Computed values

With r²SCAN+rVV10, we obtain for the reaction SiH2Cl2(g) → SiH2Cl* + Cl* (dissociative adsorption; SiH2Cl goes to the Ge atom and Cl to the Sn atom) at neighbouring atoms of two dimers in one row (bare Ge and bare Sn) on otherwise H-passivated Ge(001)-2×1 surface (periodic surface cell, 2.56 nm²) an interatomic distance of the newly created Si-Ge bond in the reaction product of 2.39 Å and an interatomic distance of the newly created Cl-Sn bond in the reaction product of 2.38 Å.